Calculated properties

According to DFT-LDA, Hg2SSe [I-42d] has a bulk modulus of 62 GPa.

At the PBEsol+U level, MgZnSe2 [R-3m] (remark: doubtful) shows a harmonic mean of the directional hole effective masses of 0.538 m₀.

At the DFT-LDA level, wurtzite GaP [P63mc] (-2.25% biaxial strain in the (11-20) plane, other dimensions held) shows an E_strain of 15.13 meV atom⁻¹ and a mean biaxial stress (tension positive) of -5.585 GPa.

At the r²SCAN level, V2TaSn [Cmcm] shows a unit-cell edge length a of 6.104 angstrom, a b lattice parameter of 9.365 angstrom, a c lattice constant of 4.538 angstrom, a calculated density of 10.28 g/cm3, an avg. NN distance rNN of 2.665 angstrom and a minimum first-shell distance around Ta of 2.633 angstrom.